{"compound": "outward diffusion of P at the Si-terminated C54-TiSi2(111) surface", "system": "axes a < b < c, 1.5 P atoms/nm², from its most stable site 2.15 to 4.3 Å deep to that up to 2.15 Å deep", "method": "rev-vdW-DF2", "remark": "not checked against measurements; the clean surface is partly reconstructed; metastable, as a structure with a displaced host atom lies over 1 eV lower; the saddle leads to a state with a displaced host atom; not the effective barrier, as the route passes a lower minimum that would trap the atom", "transition-state energy relative to the initial state, excluding zero-point energy [eV]": 0.01}
{"compound": "N diffusion into the Al-terminated RuAl(100) surface", "system": "9.8 nitrogen adatoms per square nanometer (7 per cell), all left on the surface but the most weakly bound, which moves from its best buried site no deeper than 2.15 Å to its best site 2.15 to 4.3 Å deep", "method": "r²SCAN+rVV10 on rescaled rev-vdW-DF2 geometries", "remark": "not checked against measurements; the saddle leads to a state with another adatom moved; not the effective barrier, as the route passes a lower minimum that would trap the atom", "transition-state energy relative to the initial state, excluding zero-point energy [eV]": 2.11}
{"compound": "inward diffusion of N at the Ru(10-10) surface", "system": "the most weakly bound atom of an adsorbed layer of 10.1 N atoms/nm² (7 per cell), with the others left on the surface, from its most stable site up to 2.15 Å deep to that 2.15 to 4.3 Å deep", "method": "RPBE on rescaled rev-vdW-DF2 geometries", "remark": "not checked against measurements; metastable, as a structure with another adatom moved lies lower; the saddle leads to a state with another adatom moved; not the effective barrier, as the route passes a lower minimum that would trap the atom", "transition-state energy relative to the initial state, excluding zero-point energy [eV]": 1.96}
{"compound": "diffusion of subsurface O toward the Si-terminated Mo3Si(110) surface", "system": "θ_O = 4.4 nm⁻² (3 atoms/cell), least-bound atom, IS: lowest minimum at depth 2.15–4.3 Å, FS: lowest subsurface minimum at depth ≤ 2.15 Å, rest of the adlayer still adsorbed", "method": "RPBE on rescaled rev-vdW-DF2 geometries", "remark": "not checked against measurements; not the effective barrier, as the route passes a lower minimum that would trap the atom", "transition-state energy relative to the initial state, excluding zero-point energy [eV]": 0.47}
{"compound": "outward diffusion of C at the Ni/Si-terminated NiSi(010) surface", "system": "axes b < a < c, 1.7 C atoms/nm², from its most stable site 2.15 to 4.3 Å deep to that up to 2.15 Å deep", "method": "rev-vdW-DF2", "remark": "not checked against measurements; metastable, as a structure with a displaced host atom lies lower; the saddle leads to a state with a displaced host atom; not the effective barrier, as the route passes a lower minimum that would trap the atom", "transition-state energy relative to the initial state, excluding zero-point energy [eV]": 0.43}
{"compound": "outward B diffusion step at the CoSi2(110) surface terminated by Co and Si", "system": "1.2 B nm⁻², initial state: lowest-energy site 2.15–4.3 Å deep, final state: lowest-energy site ≤ 2.15 Å deep", "method": "r²SCAN+rVV10 on rescaled rev-vdW-DF2 geometries", "remark": "not checked against measurements; a lower route may have been missed; the saddle leads to a state with a displaced host atom; not the effective barrier, as the route passes a lower minimum that would trap the atom", "transition-state energy relative to the initial state, excluding zero-point energy [eV]": 0.92}
{"compound": "out-diffusion of O toward the Ru/Si-terminated RuSi(110) surface (CsCl type)", "system": "θ_O = 9.6 nm⁻² (7 atoms/cell), least-bound atom, IS: lowest minimum at depth 2.15–4.3 Å, FS: lowest subsurface minimum at depth ≤ 2.15 Å, rest of the adlayer still adsorbed", "method": "RPBE on rescaled rev-vdW-DF2 geometries", "remark": "not checked against measurements; the layer reconstructs the surface, and other reconstructions may be lower; a whole plane shifted sideways, so it may depend on the slab's size; the saddle leads to a state with another adatom moved; not the effective barrier, as the route passes a lower minimum that would trap the atom", "transition-state energy relative to the initial state, excluding zero-point energy [eV]": 0.54}
{"compound": "F diffusion into the Sc-terminated ScSi(010) surface", "system": "axes c < a < b, 1.7 F atoms/nm², from its most stable site up to 2.15 Å deep to that 2.15 to 4.3 Å deep", "method": "RPBE on rescaled rev-vdW-DF2 geometries", "remark": "not checked against measurements; run without spin, though it may be magnetic; metastable, as a structure with a displaced host atom lies lower; not the effective barrier, as the route passes a lower minimum that would trap the atom", "transition-state energy relative to the initial state, excluding zero-point energy [eV]": -0.01}
{"compound": "inward diffusion of S at the Si-terminated MnP-type RhSi(011) surface", "system": "axes b < a < c, 1.3 S atoms/nm², from its most stable site up to 2.15 Å deep to that 2.15 to 4.3 Å deep", "method": "r²SCAN+rVV10 on rescaled rev-vdW-DF2 geometries", "remark": "not checked against measurements; metastable, as a structure with a displaced host atom lies over 1 eV lower; a whole plane shifted sideways, so it may depend on the slab's size; a lower route may have been missed; the saddle leads to a state with a displaced host atom; not the effective barrier, as the route passes a lower minimum that would trap the atom", "transition-state energy relative to the initial state, excluding zero-point energy [eV]": 1.81}
{"compound": "out-diffusion of oxygen at the stepped (211) surface of rhodium", "system": "1.4 O nm⁻², initial state: lowest-energy site 2.15–4.3 Å deep, final state: lowest-energy site ≤ 2.15 Å deep", "method": "rev-vdW-DF2", "remark": "not checked against measurements; not the effective barrier, as the route passes a lower minimum that would trap the atom", "transition-state energy relative to the initial state, excluding zero-point energy [eV]": 1.24}
{"compound": "outward O diffusion at W(110)", "system": "O coverage 10.5 atoms/nm² (6 per cell), most weakly bound atom moving from its most stable subsurface site (depth ≤ 2.15 Å) to its most stable surface site, the rest staying adsorbed", "method": "r²SCAN+rVV10 on rescaled rev-vdW-DF2 geometries", "remark": "not checked against measurements; the saddle leads to a state with another adatom moved; not the effective barrier, as the route passes a lower minimum that would trap the atom", "transition-state energy relative to the initial state, excluding zero-point energy [eV]": 0.02}
{"compound": "N diffusion into the Si-terminated ZrSi2(021) surface", "system": "axes c < a < b, 1.6 N atoms/nm², from its most stable site up to 2.58 Å deep to that 2.58 to 5.16 Å deep", "method": "RPBE on rescaled rev-vdW-DF2 geometries", "remark": "not checked against measurements; a host atom moved far off its site; not the effective barrier, as the route passes a lower minimum that would trap the atom", "transition-state energy relative to the initial state, excluding zero-point energy [eV]": 1.53}